DFT results

Compound; Symmetry; Method; Computed bandgap energy [eV]
LaTh2PuS4; No. 10; HSE06; 0.00